First-principles data

| Crystal | Space group | System | Functional | Change of the net moment by a vacancy [μB] |
|---|---|---|---|---|
| YZr₃N₄ | Pm-3m | neutral V_N | r²SCAN | 0.00 |